We ran GGA-PBE on orthorhombic Hf3TiN4 in Cmmm and found that its heat of formation is -1.87 eV atom⁻¹.
When LaNi3Pb2 in P6/mmm is calculated with PET-OMat-S (machine-learned potential), the heat of formation is -0.02 eV atom⁻¹.
When trigonal VMoSTe3 in P3m1 is calculated with GGA-PBE (remark: doubtful: it includes the strain energy of another functional's geometry), the heat of formation is -0.42 eV atom⁻¹.
We ran SCAN on Ti2Si3C5 in P3m1 (remark: doubtful: it includes the strain energy of another functional's geometry) and found that its heat of formation is -0.26 eV atom⁻¹.
When ZrNbSi2 in Pmmm is calculated with DFT-LDA (remark: doubtful: it includes the strain energy of another functional's geometry), the heat of formation is -0.49 eV atom⁻¹.
We ran GGA-PBE on monoclinic HfTi3O8 in C2/m and found that its heat of formation is -3.15 eV atom⁻¹.
When orthorhombic SrPbTiSnO6 in Pmm2 is calculated with r²SCAN, the heat of formation is -2.50 eV atom⁻¹.
When rhombohedral AgNbP2 in R-3m is calculated with TPSS (remark: doubtful: it includes the strain energy of another functional's geometry), the heat of formation is -0.14 eV atom⁻¹.
We ran GGA-PBE on monoclinic NiCd2Al in Pm (remark: doubtful: it includes the strain energy of another functional's geometry) and found that its heat of formation is -0.06 eV atom⁻¹.
We ran GGA-PBE on tetragonal PrMn4In8 in I4/mmm and found that its heat of formation is 0.01 eV atom⁻¹.
When Sc2InC in P63/mmc is calculated with PET-OMAD-S (machine-learned potential), the heat of formation is -0.60 eV atom⁻¹.
When hexagonal Mn2SnSi in P-6m2 is calculated with GGA-PBEsol, the heat of formation is -0.09 eV atom⁻¹.
When rhombohedral Ge3Si5 in R3m is calculated with GGA-PBE, the heat of formation is 0.02 eV atom⁻¹.
When tetragonal TiFe3 in P4/mmm is calculated with PET-OMat-S (machine-learned potential), the heat of formation is -0.19 eV atom⁻¹.
When TiMoSi4 in F222 is calculated with GGA-PBEsol, the heat of formation is -0.61 eV atom⁻¹.
When monoclinic BiTaSe4 in Cm is calculated with PET-OMat-S (machine-learned potential), the heat of formation is -0.42 eV atom⁻¹.
We ran DFT-LDA on tetragonal LiAg3 in I4/mmm (remark: doubtful: it includes the strain energy of another functional's geometry) and found that its heat of formation is -0.13 eV atom⁻¹.
We ran r²SCAN on tetragonal Ti2Sn3O10 in P-42_1m and found that its heat of formation is -2.43 eV atom⁻¹.
When HfMn6Ga4Al2 in Immm is calculated with GGA-PBE, the heat of formation is -0.20 eV atom⁻¹.
When Mg3CdZn2O6 in Cm is calculated with GGA-PBEsol, the heat of formation is -2.01 eV atom⁻¹.
We ran MACE-MPA-0 (machine-learned potential) on trigonal In8Te3Se3S2 in P3m1 (remark: doubtful: it includes the strain energy of another functional's geometry) and found that its heat of formation is -0.42 eV atom⁻¹.
We ran PET-OMat-S (machine-learned potential) on cubic GdPtHgZn in F-43m and found that its heat of formation is -0.52 eV atom⁻¹.
We ran PET-OMat-S (machine-learned potential) on Ta2Nb5C7 in C2/m (C2/m order with 48% unlike pairs) and found that its heat of formation is -0.56 eV atom⁻¹.
We ran PET-MAD-S 1.6 (machine-learned potential) on tetragonal Cu2AsF in P-4m2 and found that its heat of formation is -0.47 eV atom⁻¹.